Computed values

r²SCAN+rVV10 gives the etch reaction CuCl2(s) + 2 CH4(g) → Cu(CH3)2(g) + 2 HCl(g) of crystalline CuCl2 (C2/m) a ΔE_overall per atom removed of 5.15 eV.
harmonic transition-state theory on rev-vdW-DF2 gives the surface reaction BHN(C(CH3)(NCH3))(CH3)(ads) → Me-amd(ads) + BH(ads) on Rh(111) (Me-amd: N,N'-dimethylacetamidinate) (remark: this method missed its lab check on barriers; only an estimate, as no saddle converged) a base-10 logarithm of the forward reaction rate constant in s⁻¹ at 200 °C of 5.4, a base-10 logarithm of the forward reaction rate constant in s⁻¹ at 300 °C of 6.9, a base-10 logarithm of the forward reaction rate constant in s⁻¹ at 400 °C of 8.0 and a log₁₀(k_−1/s⁻¹), reverse step, per site with θ = 1 for each reacting adsorbate, T = 300 °C of 8.9.
r²SCAN+rVV10//rev-vdW-DF2 gives HI adsorbed on the (111) facet of CoSi2 with Si as the terminating layer (remark: the same calculation in rev-vdW-DF2 missed its lab check on binding energies; some starts fell apart, so it may be short-lived) a free energy of adsorption with harmonic vibrational contributions at 200 °C and 10 Pa of 0.77 eV, a free energy of adsorption with harmonic vibrational contributions at 300 °C and 10 Pa of 0.98 eV and a free energy of adsorption with harmonic vibrational contributions at 400 °C and 10 Pa of 1.18 eV.
r²SCAN+rVV10 with PBEsol's Born charges and ε∞ predicts that perovskite CaTiO3:Ga,F (1 Ga_Ti + 1 F_O per 8 f.u.) (lowest arrangement found, stress-free, space group P1, pseudocubic axes a ≤ b ≤ c, single domain at 0 K and fixed strain) (remark: this method missed its lab check; functionals disagree on how polar it is; the cell is polar, so this may be a frozen ferroelectric's response; r2SCAN+rVV10 overestimates undoped CaTiO3's permittivity) has a smallest principal value of the zero-frequency dielectric tensor of 113, an intermediate principal static dielectric constant of 179 and a largest principal static dielectric constant of 235.
rev-vdW-DF2 predicts that CH2CHCHCH on the (10-11) surface of ruthenium (remark: this method missed its lab check) has a ΔE_form (ref. CH4(g) and H2(g)) of 2.34 eV.
r²SCAN with HSE06 band edges predicts that a Ti-for-Zr substitution in m-zirconia (remark: a further charge may be stable; this method missed its lab check) has a most positive thermodynamically stable charge state of 0.00 e.
HSE06 gives a Sb-for-Ga substitution in zinc-blende gallium phosphide (F-43m) (remark: a charge may not be stable) a lowest stable charge state of -1 e.
r²SCAN+rVV10 gives a surface Si atom (bonded to 4 Si; 3.2 Å below the surface's top heavy atom; one of 8 alike) of Si(100)-(2×1) with two Cl atoms per dimer, one at each end a shortest Si–Si bond length of 2.35 angstrom and a largest bonded Si–Si distance of 2.37 angstrom.
r²SCAN+rVV10 with PBEsol's Born charges and ε∞ predicts that rutile TiO2 with 2 Al for Ti and 1 O vacancy in 16 formula units (lowest arrangement found, (101) film clamped to the lattice of SnO2, space group P1, the ideal rutile cell's axes, single domain at 0 K and fixed strain) (remark: this method missed its lab check; the rutile cell can't hold a distortion that may lower it; for one orientation of the dopants; undoped rutile TiO2 comes out much too soft) has a smallest principal value of the zero-frequency dielectric tensor of 28.7, an intermediate principal static dielectric constant of 81.9 and a largest principal static dielectric constant of 355.
transition-state theory with Eckart tunneling on PW6B95-D3(BJ)//ωB97X-D3(BJ) gives the gas-phase reaction HF + Si(OCH3)(OSiH3)3 → CH3OH + SiF(OSiH3)3 (second reactant: a molecular model of a methoxy group; surface modeled: silica) (remark: not checked against measurements) a log10 k at 100 °C (high-pressure limit, k in cm³ molecule⁻¹ s⁻¹) of -22.2, a log10 k at 200 °C (high-pressure limit, k in cm³ molecule⁻¹ s⁻¹) of -20.5, a log10 k at 300 °C (high-pressure limit, k in cm³ molecule⁻¹ s⁻¹) of -19.4 and a log10 k at 400 °C (high-pressure limit, k in cm³ molecule⁻¹ s⁻¹) of -18.6.
transition-state theory on rev-vdW-DF2//r²SCAN+rVV10 gives the reaction MoCl5 → MoCl4* + Cl* at a full inhibitor layer of butylphosphonic acid (bound by BuPO3H2 → PC4H10O3* + H*; 3.8 per nm²), less one molecule per cell, on bare TiSi2(001) in the C54 phase (1.57 nm² cell, gas at 10 Pa) (remark: not checked against measurements; an unconfirmed saddle; other bonds change too; the adsorbed precursor is ionized, so this holds only at about one per cell; the slab has a lower form; with estimated vibrations) a log10(net TOF / s⁻¹) at 250 °C, without competing reactions of 4.1, a log10(net TOF / s⁻¹) at 400 °C, without competing reactions of 4.1 and a log10(net TOF / s⁻¹) at 550 °C, without competing reactions of 4.0.
RPBE ΔSCF on r²SCAN+rVV10 geometries gives a surface Ni atom (bonded to H, 6 Al and 3 Ni, and to Se of the adsorbate; 0.1 Å below the adsorbate-free surface's top heavy atom; one of 2 alike) beside reacted H2Se (split into Se (on Al and Ni) and 2 × H (on Ni)) on bare NiAl(110) (coverage 1.08 per nm²) (remark: its lab check passed, but had no case like this; other products may be lower) a Ni 2p3/2 core-level binding energy (CLBE, Fermi-level reference, aligned to one measured peak) of 852.77 eV and a Ni 2p3/2 relative binding energy (substrate line set to zero) of -0.10 eV.
r²SCAN on rescaled PBEsol geometries predicts that a substrate-free layer, 1.2 nm thick, parallel to the (111) plane of cobalt (Co) (Fm-3m) (6 atomic layers) (remark: this method missed its lab check on elements' work functions) has a Φ of 5.10 eV.
LDA on r²SCAN+rVV10 geometries predicts that a freestanding Hf0.5Zr0.5O2 membrane with (010) faces and 4 cation layers, derived from the polar oIII polymorph (Pca2_1) (polar axis c, Hf and Zr in alternate planes, with 2 H2O taken up on each face per 27 Å² cell) (remark: not checked against measurements; sensitive to the arrangement of H) has a vacuum-level difference ΔE_vac between the two sides (absolute value) of 0.00 eV.
HSE06 (partly with r²SCAN force constants) + T-matrix and Boltzmann transport gives the Zn interstitial in diamond (carbon) (neutral, 1e20 defects/cm³) (remark: the same calculation in r2SCAN missed its lab check; from a small supercell, whose images affect the defect strongly) a lattice thermal conductivity κ_L at 300 K for a boundary mean free path of 20 nm of 57.3 W/m-K, a lattice thermal conductivity κ_L at 300 K for a boundary mean free path of 100 nm of 134 W/m-K and a lattice thermal conductivity κ_L at 300 K for a boundary mean free path of 1000 nm of 224 W/m-K.
r²SCAN+rVV10 gives one Mo atom on free-standing monolayer h-BN with a single B vacancy, at 2% biaxial tension (remark: this method missed its lab check) a binding strength at the deepest site, measured from the isolated atom (positive if bound) of 9.29 eV, a relative energy of the permeation transition state (reference: isolated atom) of -7.50 eV, an energy relative to bulk Mo at its deepest site of -3.29 eV, a transition-state energy for passing through the sheet, relative to bulk Mo of -1.51 eV, a most favorable site energy, adatom on the perfect sheet as reference of -9.03 eV and a transition-state energy for passing through the sheet, relative to an adatom on the pristine sheet of -7.25 eV.